DFT results

Crystal  Case  Functional  Remark  E(parent bulk) − E(monoclinic P21/c bulk) [meV per cation]
isolated slab with 2 metal-atom layers built from bulk P42/nmc HfO₂ in the (001) orientation  indices referred to a 3.6 × 3.6 × 5.2 Å cell, in-plane lattice parameters optimized, as-cut areas used, clean surfaces, symmetry-constrained  one-shot HSE06 on r²SCAN+rVV10 orbitals and geometries  not checked against measurements  155.5
isolated slab with 6 metal-atom layers built from bulk P42/nmc Hf₀.₅Zr₀.₅O₂ in the (001) orientation  indexed using lattice parameters 3.6, 3.6 and 5.2 Å, Hf planes alternating with Zr planes, 1 exchange(s) of type O → 2 Cl per 26 Å² on each of the two surfaces  HSE06 on r²SCAN+rVV10 geometries  not checked against measurements  124.3
unsupported 8-cation-layer (101) slab cleaved from ferroelectric o-ZrO₂ (Pca21)  polar along c, each face carrying 3 NH₃ per 37 Å² surface cell  PBEsol on r²SCAN+rVV10 geometries  not checked against measurements  52.3